crystal & system & method & remark & apparent activation energy relative to the gas-phase reactant [eV] \\
\hline
CH$_3$CH$_2$OH* → CH$_3$CH$_2$O* + H* step on the (0001) facet of Ru precovered with 0.6 p-cymene per nm² & 1.59 nm² cell, cymene: p-cymene & rev-vdW-DF2 & this method missed its lab check on clean surfaces' barriers; any barrier to entering the layer is left out & -0.24 \\
BH$_3$* → BH$_2$* + H* on Mo(110) precovered with 6.2 I/nm² & 1.12 nm² cell & r2SCAN+rVV10//rev-vdW-DF2 & the same calculation in rev-vdW-DF2 missed its lab check on clean surfaces' barriers; any barrier to entering the layer is left out & -2.04 \\